{"formula": "AgCu2I4 (silver copper iodide)", "sg": "P-42m", "case": "Cd_Cu defect, substitution level 1/8", "xc": "r2SCAN", "unit-cell parameter a [angstrom]": 6.048, "unit-cell edge length c [angstrom]": 6.394, "average distance from the dopant site to its 4 nearest neighbors [angstrom]": 2.818, "volume change per atom [%]": 2.599}
{"formula": "Sc4RhPt2Zn", "sg": "R-3m", "xc": "r2SCAN", "unit-cell parameter a [angstrom]": 4.624, "unit-cell edge length c [angstrom]": 22.75, "density ρ [g/cm³]": 8.733, "mean nearest-neighbour (NN) spacing [angstrom]": 2.805, "shortest nearest-neighbor distance [angstrom]": 2.791}
{"formula": "Ta-Rh-Ga compound TaRh5Ga4", "sg": "P4/mmm", "case": "Cd_Ga defect (site 2 of 2), substitution level 1/16", "xc": "r2SCAN", "unit-cell parameter a [angstrom]": 2.946, "unit-cell edge length c [angstrom]": 16.17, "average distance from the dopant site to its 8 nearest neighbors [angstrom]": 2.672, "volume change per atom [%]": 0.931}
{"formula": "CaAl3Ge (calcium aluminum germanide)", "sg": "P1", "case": "As_Ge defect, with 11.1% arsenic", "xc": "PBEsol", "unit-cell parameter a [angstrom]": 4.188, "b-axis length [angstrom]": 4.305, "unit-cell edge length c [angstrom]": 6.281, "average distance from the dopant site to its 5 nearest neighbors [angstrom]": 2.683, "volume change per atom [%]": 0.094}
{"formula": "Ga4Al2P3As3", "sg": "Pm", "xc": "r2SCAN", "unit-cell parameter a [angstrom]": 6.811, "b-axis length [angstrom]": 3.937, "unit-cell edge length c [angstrom]": 9.630}
{"formula": "Ca-Y-Rh-Ga compound CaYRhGa", "sg": "Amm2", "xc": "r2SCAN", "unit-cell parameter a [angstrom]": 4.041, "b-axis length [angstrom]": 4.099, "unit-cell edge length c [angstrom]": 11.23}
{"formula": "Mo2Ga2C (molybdenum gallium carbide)", "sg": "P63/mmc", "case": "O_C defect, with 12.5% oxygen", "xc": "r2SCAN", "unit-cell parameter a [angstrom]": 3.000, "unit-cell edge length c [angstrom]": 18.29, "average distance from the dopant site to its 6 nearest neighbors [angstrom]": 2.210, "volume change per atom [%]": -1.135}
{"formula": "Ag-Al compound AgAl5", "sg": "P3m1", "case": "Cu_Ag defect (site 2 of 2), substitution level 1/8", "xc": "r2SCAN", "unit-cell parameter a [angstrom]": 2.849, "unit-cell edge length c [angstrom]": 27.40, "average distance from the dopant site to its 12 nearest neighbors [angstrom]": 2.787, "volume change per atom [%]": -0.842}
{"formula": "LaTiPO", "sg": "P4/nmm", "case": "Se substituting for P, 1 in 8", "xc": "r2SCAN", "unit-cell parameter a [angstrom]": 4.091, "unit-cell edge length c [angstrom]": 9.027, "average distance from the dopant site to its 4 nearest neighbors [angstrom]": 2.608, "volume change per atom [%]": 0.055}
{"formula": "Mg-La-Sn compound MgLa2Sn8", "sg": "Cmmm", "case": "Sb_Sn defect (site 2 of 3), substitution level 1/24", "xc": "PBEsol", "unit-cell parameter a [angstrom]": 6.602, "b-axis length [angstrom]": 6.606, "unit-cell edge length c [angstrom]": 13.53, "average distance from the dopant site to its 12 nearest neighbors [angstrom]": 3.364, "volume change per atom [%]": 0.379}
{"formula": "In2Ga2SSe3", "sg": "P3m1", "xc": "rVV10", "unit-cell parameter a [angstrom]": 3.929, "unit-cell edge length c [angstrom]": 32.78}
{"formula": "Ag2CuAsO4", "sg": "P1", "case": "Cd_Cu defect, with 20% cadmium", "xc": "r2SCAN", "unit-cell parameter a [angstrom]": 5.033, "b-axis length [angstrom]": 5.087, "unit-cell edge length c [angstrom]": 5.351, "average distance from the dopant site to its 2 nearest neighbors [angstrom]": 2.184, "volume change per atom [%]": 2.732}
{"formula": "Ga3Al4N3As4", "sg": "Imm2", "xc": "r2SCAN", "unit-cell parameter a [angstrom]": 3.633, "b-axis length [angstrom]": 3.660, "unit-cell edge length c [angstrom]": 35.55}
{"formula": "Mn-Rh-Co compound Mn4RhCo3", "sg": "I4/mmm", "xc": "r2SCAN", "unit-cell parameter a [angstrom]": 4.084, "unit-cell edge length c [angstrom]": 11.62}
{"formula": "In5Ga3As8 (indium gallium arsenide)", "sg": "P3m1", "xc": "r2SCAN", "unit-cell parameter a [angstrom]": 8.386, "unit-cell edge length c [angstrom]": 6.907}
{"formula": "Sr-Pd-Bi compound SrPd2Bi2", "sg": "P-1", "case": "Ge_Bi defect (5-fold site), substitution level 1/12", "xc": "PBEsol", "unit-cell parameter a [angstrom]": 4.770, "b-axis length [angstrom]": 4.822, "unit-cell edge length c [angstrom]": 10.63, "average distance from the dopant site to its 5 nearest neighbors [angstrom]": 2.466, "volume change per atom [%]": -1.744}
{"formula": "B1 AlN", "case": "Fe_Al defect, substitution level 1/16", "xc": "r2SCAN", "unit-cell parameter a [angstrom]": 4.050, "average distance from the dopant site to its 6 nearest neighbors [angstrom]": 2.077, "volume change per atom [%]": 1.239}
{"formula": "HfTi3C3N", "sg": "R3m", "xc": "r2SCAN", "unit-cell parameter a [angstrom]": 3.113, "unit-cell edge length c [angstrom]": 30.29}
{"formula": "Ca-Ag-In compound Ca2AgIn", "sg": "Fm-3m", "case": "Au_Ag defect, substitution level 1/8", "xc": "r2SCAN", "unit-cell parameter a [angstrom]": 7.528, "average distance from the dopant site to its 8 nearest neighbors [angstrom]": 3.211, "volume change per atom [%]": -0.441}
{"formula": "Cs2Ca2AsSb", "sg": "P4mm", "xc": "r2SCAN", "unit-cell parameter a [angstrom]": 5.316, "unit-cell edge length c [angstrom]": 8.602, "density ρ [g/cm³]": 3.706, "mean nearest-neighbour (NN) spacing [angstrom]": 3.319, "average nearest-neighbor distance around As (CN = 4) [angstrom]": 3.003}
{"formula": "Sc-Hf-Pt compound ScHf3Pt2", "case": "(110)-cut slab, with a thickness of about 8 Å, orientation given in the ordered crystal's own axes", "xc": "PBEsol", "unit-cell parameter a [angstrom]": 6.491, "b-axis length [angstrom]": 9.250, "mean nearest-neighbour (NN) spacing [angstrom]": 2.641, "separation of the outermost nuclei along the surface normal [angstrom]": 6.991}
{"formula": "Cs2HOCl", "sg": "P21/m", "xc": "HSE06", "unit-cell parameter a [angstrom]": 7.077, "b-axis length [angstrom]": 4.738, "unit-cell edge length c [angstrom]": 9.202, "density ρ [g/cm³]": 3.588, "mean nearest-neighbour (NN) spacing [angstrom]": 2.236, "conventional-cell β [deg]": 107.3}
{"formula": "V-Pt compound V2Pt", "sg": "Fmmm", "xc": "r2SCAN", "unit-cell parameter a [angstrom]": 3.752, "b-axis length [angstrom]": 3.753, "unit-cell edge length c [angstrom]": 11.89, "density ρ [g/cm³]": 11.78, "mean nearest-neighbour (NN) spacing [angstrom]": 2.653, "shortest nearest-neighbor distance [angstrom]": 2.653}
{"formula": "CaAcOsO6 (calcium actinium osmium oxide)", "sg": "P312", "xc": "r2SCAN", "unit-cell parameter a [angstrom]": 5.555, "unit-cell edge length c [angstrom]": 5.149}